Computed values

At the r2SCAN level, SrRh2Ga2 (space group I4/mmm, no. 139) shows a magnetic moment per atom of 0.00 μ_B/atom.

At the r2SCAN level, FeNi2P2 (space group P3m1, no. 156) shows a magnetic moment per atom of 0.00 μ_B/atom.

At the r2SCAN+rVV10 level, Li2PrBr3 (space group R3m) (remark: 4f moments left out) shows a magnetic moment per atom of 0.00 μ_B/atom.

At the r2SCAN level, Li5NdB16O28 (space group P1, no. 1) (remark: 4f moments left out) shows a magnetic moment per atom of 0.00 μ_B/atom.

At the r2SCAN level, KAgO (space group I4/mmm, no. 139) shows a magnetic moment per atom of 0.00 μ_B/atom.

At the rev-vdW-DF2 level, Sn2SeS (space group P21/m) shows a magnetic moment per atom of 0.00 μ_B/atom.

At the r2SCAN+rVV10 level, RbNaSnO3 (space group C2/c, no. 15) shows a magnetic moment per atom of 0.00 μ_B/atom.

At the r2SCAN level, Li2Ti4N5 (space group P-3m1) shows a magnetic moment per atom of 0.00 μ_B/atom.

According to r2SCAN, AcNiSb (space group P6_3/mmc, no. 194) has a magnetic moment per atom of 0.00 μ_B/atom.

At the r2SCAN+rVV10 level, ThOs(CN)6 (space group P312, no. 149) shows a magnetic moment per atom of 0.00 μ_B/atom.

According to r2SCAN, La3GaN (space group Imma, no. 74) has a magnetic moment per atom of 0.00 μ_B/atom.

According to r2SCAN+D4, ScSeCl (space group Pmmn, no. 59) has a magnetic moment per atom of 0.00 μ_B/atom.

At the r2SCAN level, ScMoTcOs (space group F-43m, no. 216) shows a magnetic moment per atom of 0.00 μ_B/atom.

According to r2SCAN, BaSn4O2(BO3)2 (space group C2/c, no. 15) has a magnetic moment per atom of 0.00 μ_B/atom.

At the r2SCAN+D4 level, AgRh(CO3)2 (space group P-3c1, no. 165) shows a magnetic moment per atom of 0.00 μ_B/atom.

According to r2SCAN, CsRbCoH5 (space group P2_1/m, no. 11) has a magnetic moment per atom of 0.00 μ_B/atom.

According to r2SCAN, PaRhGa2 (space group Cmcm, no. 63) has a magnetic moment per atom of 0.00 μ_B/atom.

According to r2SCAN+rVV10, Si10N13 (space group P-6, no. 174) has a magnetic moment per atom of 0.00 μ_B/atom.

According to r2SCAN+rVV10, BaTh2P3 (space group P-3m1, no. 164) has a magnetic moment per atom of 0.00 μ_B/atom.

According to r2SCAN, TiAuGa (space group F-43m, no. 216) has a magnetic moment per atom of 0.00 μ_B/atom.

According to r2SCAN, Na2Be(CO3)2 (space group C2) has a magnetic moment per atom of 0.00 μ_B/atom.

At the r2SCAN level, YIrSe3 (space group Cmcm, no. 63) shows a magnetic moment per atom of 0.00 μ_B/atom.

According to r2SCAN, PdAu2Al6 (space group Immm) has a magnetic moment per atom of 0.00 μ_B/atom.

According to PBEsol, MoZn9 (space group R-3m, no. 166) has a magnetic moment per atom of 0.00 μ_B/atom.

According to vdW-DF-cx, InTaS2 (space group P6_3/mmc, no. 194) has a magnetic moment per atom of 0.00 μ_B/atom.

At the r2SCAN level, La3ThPt3 (space group R-3c, no. 167) shows a magnetic moment per atom of 0.00 μ_B/atom.

At the r2SCAN+rVV10 level, LuBr (space group R-3m, no. 166) (remark: the magnetic order is undecided) shows a magnetic moment per atom of 0.34 μ_B/atom.

At the r2SCAN level, CsLuO2 (space group R-3m, no. 166) shows a magnetic moment per atom of 0.00 μ_B/atom.

According to r2SCAN, Li2AuBi (space group Cmcm) has a magnetic moment per atom of 0.00 μ_B/atom.

At the r2SCANh level, AgMoO2(AsO4) (space group P212121) shows a magnetic moment per atom of 0.00 μ_B/atom.

According to r2SCAN, Rh4PbBi (space group P-6m2, no. 187) has a magnetic moment per atom of 0.00 μ_B/atom.

At the r2SCAN level, HgTaS2 (space group P6_3/mmc, no. 194) shows a magnetic moment per atom of 0.00 μ_B/atom.